Simulation summary

| compound | symmetry | system | method | remark | result | measured |
|---|---|---|---|---|---|---|
| AlGa3P3As | Cm, No. 8 | +1.5% [010] uniaxial strain | PBEsol | - | maximum distance from Ga to its first-shell neighbors 2.444 angstrom; average lateral strain -0.361 % | - |
| Ir4C | Pm-3m, No. 221 | - | PBE | - | mean atomic volume 13 Å3/atom | - |
| SnSi4C5 | P3m1, No. 156 | - | r2SCAN+D3(BJ) | - | formation energy from the elements 0.0 eV/atom | - |
| tetragonal bismuth oxybromide | P4/nmm, No. 129 | +1.5% [100] uniaxial strain | r2SCAN+D3(BJ) | - | calculated minimum direct band gap 2.700 eV | unstrained BiOBr (P4/nmm): smallest direct gap 3.0 eV (293 K, optical absorption) |
| Ge2ZrTiO6 | Pmm2 | - | PBEsol | - | mean atomic volume 13 Å3/atom | - |
| Sn4Ge5C | R3m, No. 160 | - | PBEsol | - | mean atomic volume 25 Å3/atom | - |
| GaInS2 | - | sheet, with the lattice vectors of InGaSe2 | PET-MAD-S 1.6+D3(BJ) (machine-learned potential) | - | lowest zone-centre optic mode frequency (negative when imaginary) 51.76 cm⁻¹ | - |
| beta-Ge3N4 | P63/m | +3.6% uniaxial strain along [1-100], other dimensions held | HSE06@PBE | - | calculated minimum direct band gap 3.099 eV | - |
| Nb2AsP | Imm2, No. 44 | under biaxial strain of +1% in the (001) plane | PBEsol | doubtful | N(E) within ~0.2 eV of EF 0.181 states/eV per atom | - |
| Zn2Hg2S3Se | P3m1, No. 156 | - | revPBE+D3(BJ) | - | B0 61 GPa | - |
| HgMn3Te4 | P-43m, No. 215 | under 2 GPa | PBE | doubtful | N(E) within ~0.2 eV of EF 0.273 states/eV per atom; spin polarisation in the vicinity of the Fermi level -24.51 % | - |
| Mg2ZnO3 | P-3m1 | +2% biaxial strain in the (0001) plane | PBE0@PBE | - | calculated bandgap energy 4.7 eV | - |